Computed values

Crystal  Symmetry  Case  Functional  Remark  Result
indium molybdenum oxide (In₆MoO₁₂)  R3̄  (112̄0) slab, In-terminated, with O, O, In and O beneath, from the bulk band edges  DFT-HSE06  -  E_vac − E_CBM 3.06 eV
Ni₃Se₄O₁₀Cl₂(111̄) slab  C2/m  Cl-terminated, with Ni beneath, from the bulk band edges  DFT-HSE06  -  valence band maximum below the vacuum level 7.45 eV
monoclinic ZrO₂  -  migration of the gallium interstitial, charge state +3  RPA+ on HSE06's orbitals  this method missed its lab check  energy barrier for diffusion within the (1 0 0) plane 2.45 eV
ZnGeAsP  Cc  Sb on Ge's site  r2SCAN with HSE06 band edges  -  ZPL energy for hole capture by the 0 charge state 1.24 eV; Franck-Condon shift dFC for capture of a hole by a center of charge 0 0.21 eV; mean phonon energy Eph for capture of a hole by the 0 charge state 28 meV; Huang–Rhys factor S (lower bound, hole capture, q = 0) 7.6; classical energy barrier for hole capture by multiphonon emission at charge 0 1.24 eV; peak emission energy Eem for hole capture at charge 0 (if radiative) 1.02 eV
rubidium strontium thorium sulfide (Rb₂SrThS₄)  P2/m  antisite rubidium on the strontium sublattice (Rb_Sr), in the growth that favours it most  r2SCAN+rVV10 with HSE06 band edges  further charges may be stable  charge-state +1 formation energy (EF at the VB maximum) 1.52 eV; charge-state 0 formation energy (EF at the VB maximum) 1.39 eV; charge-state -1 formation energy (EF at the VB maximum) 2.20 eV
hexagonal La₂O₃  -  migration of the lithium interstitial, charge state +1  CCSD(T) embedded in RPA+  The lowest form's or the saddle's largest moves, in the smaller cell and then in HSE06, add up to over 0.8 Å, so HSE06's value is less sure; this method missed its lab check  energy barrier for diffusion within the (0 0 1) plane 0.48 eV
copper hafnium telluride (Cu₂HfTe₃)  C2/m  (201̄) slab, Te-terminated, with Te and Hf beneath, from the bulk band edges  DFT-r2SCAN  -  E_vac − E_CBM 4.28 eV
SrCa3Te4  Cmmm  F on Te's site, site 4h at 0.26 0 0.5, in the growth that favours it most  r2SCAN+rVV10 with HSE06 band edges  -  formation energy for EF in the middle of the band gap 0.35 eV
tantalum boride (Ta₃B₂)  P4/mbm  B/Ta site exchange, charge: 0  DFT-r2SCAN  -  energy required to interchange two atoms on nearby lattice sites 9.94 eV
4H-SiC  -  migration of the nickel interstitial, charge state 0  DFT-r2SCAN  -  migration energy barrier Em parallel to the (0 0 1) plane 1.78 eV; migration barrier ΔEm in all three dimensions (upper limit) 2.39 eV
yttrium molybdenum oxide (Y₂Mo₃O₁₂)  Pba2  (100) slab, terminated by O (out of 4 O), with O, a half layer of Y₂Mo₂O₂, 3 O (out of 4 O) and O beneath, from the bulk band edges  DFT-r2SCAN  -  E_vac − E_CBM 3.86 eV
titanium vanadium oxide (TiVO₃)  R3̄  (011̄2) slab, O-terminated, with O and TiV beneath  r2SCAN+U  -  isotropic surface stress f (tensile positive) 0.0 N/m
radium indium oxide (Ra₂In₂O₅)  Ima2  oxygen self-interstitial (Oᵢ), in the growth that favours it most  r2SCAN with HSE06 band edges  further charges may be stable  charge-state -1 formation energy (EF at the VB maximum) 1.88 eV; charge-state -2 formation energy (EF at the VB maximum) 2.92 eV
Sc₃SbSe₂(131) slab  C2/c  Sc₃SbSe₂-terminated, with Sc₃SbSe₂ beneath  DFT-r2SCAN  -  outward displacement of the outermost Se atoms relative to the slab centre 0.07 Å; outward displacement of the outermost Sb atoms relative to the slab centre 0.42 Å
Mg₀.₅Ni₀.₅WO₄  P2/c  statistically disordered mixed crystal  r2SCAN+U  -  V/N 10.8 Å3/atom
YTe2S  Cmcm  -  r2SCAN+rVV10  -  E_exf per unit area 25.3 meV/Å^2; E_exfoliation 56 meV atom⁻¹; N(EF) of the monolayer 0.15 per eV per atom; monolayer work function 4.65 eV; out-of-plane distance between a layer's outermost nuclei 8.44 Å
SbAsSe₃  Pnma  selenium self-interstitial (Seᵢ), in the growth that favours it most  r2SCAN+rVV10 with HSE06 band edges  -  formation energy for EF in the middle of the band gap 1.42 eV
lead zirconium titanium oxide (Pb₄ZrTi₃O₁₂)  I4mm  oxygen-site nitrogen (N_O), site 8d at 0.25 0 0.82  DFT-HSE06  -  (+/0) level relative to the valence band maximum 0.66 eV; (+/0) level's depth below the conduction band minimum 2.67 eV; (0/-) level relative to the valence band maximum 0.69 eV; (0/-) level's depth below the conduction band minimum 2.63 eV
wolframite InTaO₄  -  indium-site tin (Sn_In)  r2SCAN with HSE06 band edges  -  no. of unpaired e⁻ (charge +1) 0.00; no. of unpaired e⁻ (charge 0) 1; no. of unpaired e⁻ (charge -1) 0.00
HgCdS2  Pna21  (010) surface, ending in HgCdS2 over HgCdS2, from the bulk band edges  r2SCAN+rVV10  -  E_vac − E_CBM 5.16 eV
InSbS  C2/m  sulfur-site bromine (Br_S), in the growth that favours it most  r2SCAN+rVV10 with HSE06 band edges  further charges may be stable  formation energy for EF in the middle of the band gap 0.69 eV
Ca3In2As4  Pnnm  Li on Ca's site, site 2a at 0 0 0  DD-RSH-CAM  -  (0/-) level relative to the valence band maximum 0.01 eV; (0/-) level's depth below the conduction band minimum 0.94 eV
NdAuSn intermetallic  P6₃/mmc  (213̄0) slab, terminated by a half layer of Nd, with AuSn beneath  DFT-r2SCAN  -  outward displacement of the outermost Nd atoms relative to the slab centre -0.33 Å
epsilon-FeSi  P213  dilute Au solute  DFT-r2SCAN  it replaces Fe; with a chemical potential of -0.26 eV for the replaced atom  ΔH_sol (elemental solute reference) 1.64 eV